First-principles data

At the DFT (LDA) level, a 2D form of HITeZr (R3m) (4 layers) (remark: doubtful) shows a workfunction of 3.14 eV.